Simulation summary

Calculations on adsorbed Si2Cl6 on tetragonal MoSi2(112) (Si termination, 9.7 O/nm² preadsorbed) (1.24 nm² cell) with RPBE//rev-vdW-DF2 (remark: the same calculation in rev-vdW-DF2 missed its lab check on clean surfaces; the surface itself rearranges; the layer rearranges into a lower form than its reference; the search may have missed a lower arrangement of the layer; may include a further rebuilding of the surface) yield an adsorption energy E_ads (negative = bound) of 0.43 eV and a ΔΔE_ads vs. clean surface (positive = weaker binding) of 0.05 eV. Calculations on the gas-phase reaction Al(CH3CH2CH2CH2)(CH3)2 → AlH(CH3)2 + CH3CH2CHCH2 with optB88-vdW//PBE0-D3(BJ) (remark: the same calculation in ωB97M-V missed its lab check) yield a reaction enthalpy at 298 K of 105.4 kJ/mol. With r2SCAN+rVV10 on rev-vdW-DF2 geometries, we obtain for an ordered monolayer of the alkene C13H26 (Si-H* + R-CH=CH2 → Si-CH2CH2R*, R = undecyl) on Si(111) with every atop Si site capped by one H atom (3.13 molecules per nm², 2 per cell) (remark: not checked against measurements) a per-molecule reaction energy ΔE_r (from the uncoated surface and gaseous reactant, ΔE_r < 0 favorable) of -2.28 eV. Calculations on the first intermediate (IM1) of the aqueous In(OH)2(H2O)-AsH2 + HF reaction (In–As cleavage, InAs cluster model) (3 further explicit waters, etchant at 1 mol/L, a path on which the metal first binds the new group; at this point: with the bond whole and a new group other than water on the metal) with B3LYP-D4/C-PCM yield a d(In–As) for the bond to the leaving group of 2.590 angstrom, a new In–F bond length of 2.445 angstrom and an angle between the newly formed bond and the leaving-group bond of 92 deg. With HISS + transition-state theory with r2SCAN prefactors, we obtain for amorphous InGaZnO4 with an O vacancy, quenched at a rate of 270 K/ps (168-atom sample no. 2) (remark: a learned potential made the glass; not checked against measurements; corrected for the glass's own relaxation) a defect diffusivity at 100 °C in charge state +2, as log10(D in cm²/s) of -26.8, a defect diffusivity at 200 °C in charge state +2, as log10(D in cm²/s) of -21.0, a defect diffusivity at 300 °C in charge state +2, as log10(D in cm²/s) of -17.2 and a defect diffusivity at 400 °C in charge state +2, as log10(D in cm²/s) of -14.4. Calculations on aqueous [MoO2(O2)(OH)]⁻ (roughly trigonal bipyramidal, singlet, ligand bound by 2 O; ligand, in any protonation state: peroxide) with ωB97M-V/SMD//B3LYP-D4 with 12 explicit outer waters yield a net intrinsic atomic orbital charge of the outer-sphere water molecules of -0.22 e. With LDA + Landauer transport, we obtain for Mn-decorated Σ5 (210)[001] symmetric tilt GB in face-centred cubic Rh (substituting for Rh, 6.19 solute atoms per nm²) (remark: the same calculation in r2SCAN missed its lab check on pure metals' clean boundaries; what a magnetic solute adds depends strongly on the functional; may not be converged) an excess specific resistance relative to the clean boundary of 0.207 fΩ m², a specific resistance (resistance × area) of 0.524 fΩ m², a 1 − T̄ (T̄ = mean electron transmission probability) of 55.1 % and a ballistic Landauer conductance per unit area of 1.053 ×10¹⁵ S/m². Calculations on the gas-phase ligand exchange TiF4 + Al(CH3)3 → Ti(CH3)F3 + Al(CH3)2F with ωB97X-D3(BJ) yield a distance between the newly bonded Ti and C atoms in the first product of 2.03 angstrom, a first-product Mayer bond order for the newly created Ti–C bond of 1.15, a Hirshfeld partial charge on the Ti atom of the first product of 0.74 e, a r(Al–F) for the bond formed in the second product of 1.67 angstrom, a Mayer bond index for the Al-F bond formed in the second product of 1.06 and a Hirshfeld charge on Al in the second product of 0.65 e. With r2SCAN-D4//ωB97X-D3(BJ), we obtain for the gas-phase ion-pair formation e⁻ + Ru(allyl)(cod) → Ru(allyl)⁻ + cod⁺ + e⁻ (cod: 1,5-cyclooctadiene) (remark: not checked against measurements; a ground state's spin is unsure; lacks the spin-orbit correction) a reaction threshold energy from thermochemistry at 0 K of 11.14 eV. With DD-RSH-CAM, we obtain for interstitial W in zinc-blende GeSi (space group F-43m) a nearest-neighbour W–Si distance, charge state +1 of 2.40 angstrom and a nearest-neighbour W–Si distance, charge state 0 of 2.41 angstrom. Calculations on substitutional Si on the Se site in freestanding 1T-PtSe2 monolayer with rev-vdW-DF2 (remark: a lower bound, as the guest's own compounds aren't counted; not checked against measurements) yield an energy of formation when neutral, platinum-rich, taking silicon from its diamond-structure crystal of 0.38 eV and an energy of formation when neutral, selenium-rich, taking silicon from its diamond-structure crystal of 0.82 eV. Calculations on the reaction MoH2(EtCp)2* + O* → MoH2(cyclo[C(CHCH3)CHCHCHCH])(EtCp)* + OH* on Mo(110) with rev-vdW-DF2 (remark: this method puts whole depositions too far uphill) yield a reaction energy with each species adsorbed separately of 0.37 eV. With r2SCAN, we obtain for a Zn atom (bonded to 4 O; 3.63 Å from the defect) at interstitial H (charge -1; as a hydroxyl; nearest metals Zn at 2.4 Å, In at 2.7 Å, In at 2.8 Å, Ga at 2.8 Å and Ga at 3.0 Å) in amorphous phase of In-Ga-Zn-O with 1:3:2 cation stoichiometry (remark: not checked against measurements; a learned potential made the glass; it may ionize in a larger cell; metals trap two of the electrons, and in HSE06 such forms are almost never as stable as charge +1; without the cell's charged background, about 0.2 eV higher per unit of positive charge; with the core hole its sign may differ) an initial-state Zn 1s core-level binding energy shift relative to the Zn average in the defect-free film of -0.03 eV and a Zn 1s binding energy shift in the initial-state approximation, relative to the same atom without the defect of 0.07 eV. With r2SCAN with HSE06 band edges, we obtain for C on Ga's site in zinc-blende GaP (space group F-43m) (remark: this method missed its lab check on levels) a ZPL of the conduction-band-to-defect transition (initial charge state +1) of 1.25 eV, a relaxation energy for electron capture in charge state +1 of 0.33 eV, a ⟨ħω⟩ (e⁻ capture, initial q = +1) of 24 meV, a Huang–Rhys factor (lower bound) for electron capture in the +1 charge state of 13.6, a classical nonradiative multiphonon (NMP) barrier for electron capture in charge state +1 of 0.64 eV and a luminescence band width at 300 K for capture of an electron by the defect with charge +1 of 0.32 eV. Calculations on N at the coincidence interface of Ru(0001) with β-Si3N4(0001) (one solute atom per 1.58 nm², matched at 25:3 surface cells, rotated by 30°, Si3N4 strained by 2.6% and 2.6%) with RPBE (remark: not checked against measurements; an idealized interface, with no sites tried inside the Si3N4) yield a segregation energy at the most stable site, relative to an interstitial site in bulk Ru (negative = favorable segregation) of -2.19 eV. With optB88-vdW//rev-vdW-DF2, we obtain for Ti3P-type SiTa3 a Δ_fH at T = 298 K within the harmonic approximation of -0.370 eV atom⁻¹. Calculations on an In atom (bonded to 5 O; 3.47 Å from the defect) at interstitial H (charge -1; as H on metal; nearest metals Ga at 1.5 Å, Ga at 3.0 Å, In at 3.0 Å, Ga at 3.1 Å and Ga at 3.2 Å) in In-Ga-O in the amorphous phase (In:Ga at. ratio 3:1) with r2SCAN (remark: not checked against measurements; a learned potential made the glass; usually not the lowest form at this charge; without the cell's charged background, about 0.2 eV higher per unit of positive charge; with the core hole its sign may differ) yield an initial-state In 1s core-level binding energy shift relative to the In average in the defect-free film of -0.02 eV and an In 1s binding energy shift in the initial-state approximation, relative to the same atom without the defect of -0.03 eV. With PBE0-D3(BJ)/SMD//B3LYP-D4, we obtain for the NH3-facilitated splitting of the Si–N linkage of Si(NHSiH3)2F-NHSiH3 (a molecular model of silicon nitride) by water in aqueous media (3 further explicit waters, etchant at 1 mol/L, associative path) (remark: this method missed its lab check; the change with temperature is unreliable; a lower path may exist; ωB97M-V's Si-N barriers are far below those from measured etch rates) a log₁₀(k_TST/s⁻¹) per bond (80 °C, [etchant] = 1 M) of 3.5. Calculations on Ti3Rh2In3 intermetallic (space group P-62m) (r2SCAN structure) with r2SCAN + Boltzmann transport with a constant mean free path (remark: not checked against measurements) yield a three-axis average of the transverse orbital MR at a field-mean free path product of 100 T nm of 2.1 %, a three-axis average of the transverse orbital MR at a field-mean free path product of 1000 T nm of 69 %, an orbital Δρ_∥/ρ_0 averaged over three axes at Bℓ = 100 T·nm of 0.65 % and an orbital Δρ_∥/ρ_0 averaged over three axes at Bℓ = 1000 T·nm of 10 %. With r2SCAN+rVV10, we obtain for Hf(NEt2)4 adsorbed on bare β-Mo2N(001) (coverage 0.69 per nm², intact) (remark: this method missed its lab check; the surface is metastable, as it has a lower form) an adsorption energy (negative if bound) of -3.25 eV. Calculations on near-interfacial V_O defect with one H atom added, a-SiO2 on a-InGaZnO4 (5.6 Å into the amorphous SiO2 from interface 1) with HSE06 (remark: one site in one model; a metastable level; the passivant doesn't stay bonded at the defect; its depth differs with its charge; this method missed its lab check) yield an ε(+2/+1) − E_VBM, a-InGaZnO4 of 1.06 eV. With r2SCAN, we obtain for H-doped InGaZnO4 (R3m, 1.56% of O sites, 7.7×10²⁰ cm⁻³) (crystal with Ga and Zn in separate layers, periodic array of neutral dopants, site beside 1 Ga and 3 Zn, at the undoped r2SCAN lattice, no spin-orbit coupling) (remark: the same calculation in HSE06 missed its lab check; the Fermi level is uncertain) an E_F − E_V of 2.779 eV and a blue shift of the absorption edge of 1.038 eV. Calculations on an O atom (neighbours Ga at 1.81 Å (which has 4 O), Ga at 1.87 Å (4 O), Ga at 1.91 Å (4 O); 2.42 Å from the defect) at an O vacancy (charge +2; the missing O was bonded to 2 In and 2 Ga; nearest metals Ga at 2.3 Å, In at 2.3 Å, Ga at 2.6 Å, In at 2.6 Å and In at 3.4 Å) in amorphous In-Ga-Zn oxide (In:Ga:Zn = 4:2:3) with HSE06 on r2SCAN geometries (remark: such values missed their lab check; a learned potential made the glass) yield an oxygen-17 quadrupolar coupling C_Q of 6.10 MHz and a quadrupole asymmetry parameter η of 0.27. With HSE06-D3(BJ)//r2SCAN+rVV10, we obtain for the reaction Hf* + CH3SH(g) → Hf(SCH3)* + H* (on O) at a top Hf atom (originally bonded to 6 O) on bare (-111) surface of monoclinic HfO2 (1.31 nm² cell) (remark: not checked against measurements) an energy change on ligand uptake of -2.03 eV.